a bilayer of α-In2Se3 (fourfold side down) on α-In2Se3 (fourfold side up) in AcBbA BcCaB stacking, at -2% biaxial strain, sites lettered from the bottom, anions in capitals
functional: DFT (LDA)
remark: not checked against measurements; a layer's own planes slip at some shifts, so it may keep its form only by symmetry
perpendicular distance between facing atomic planes of neighbouring layers: 2.932 Å
electrostatic potential step Δφ across the slab (vacuum above minus below): -19.6 mV
interlayer shear mode frequency in the rigid-layer approximation: 12.2 cm^-1
out-of-plane rigid-layer mode frequency: 22.0 cm^-1
electrostatic potential offset Δφ of the upper layer relative to the lower (averaged over atomic positions): -21.3 mV